First-principles data

Calculations on CrWO6 (No. 11) (ε_biax = +1% in the (001) plane) with rev-vdW-DF2 yield a calculated VBM–CBM gap of 1.0 eV.